Cu2SrGeSe2S2 (P3121, #152) | DFT (r2SCAN) | modulus of elasticity in shear: 29 GPa | tensile modulus: 74 GPa
ordered Cd0.5Zn0.5Te0.75Se0.25 (C2, #5) | r2SCAN+rVV10 | modulus of elasticity in shear: 19 GPa | tensile modulus: 51 GPa
ordered Ba1.5Sr0.5ZrNbO6 (P-3, #147) | DFT (r2SCAN) | modulus of elasticity in shear: 43 GPa | tensile modulus: 115 GPa
Ac2SbN (P21/m, #11) | DFT (r2SCAN) | modulus of elasticity in shear: 25 GPa | tensile modulus: 65 GPa
Hg3SeS2 (Cc) | r2SCAN+rVV10 | modulus of elasticity in shear: 13 GPa | tensile modulus: 36 GPa
Ag (Fm-3m) | r2SCAN+rVV10 | modulus of elasticity in shear: 32 GPa | tensile modulus: 89 GPa; vs observed: shear modulus = 30.3 GPa (fcc), Young's modulus = 81 GPa
thorium(IV) carbide (ThC) (P63/mmc, #194) | DFT (r2SCAN) | modulus of elasticity in shear: 58 GPa | tensile modulus: 152 GPa
BeB2C2 (Pmmn) | DFT (r2SCAN) | modulus of elasticity in shear: 164 GPa | tensile modulus: 386 GPa